Simulation summary

Within DFT (LDA), a 2D form of CrBr3 in R-3, No. 148 (1 ML) is found to have a largest on-site spin moment of 2.889 Bohr magnetons.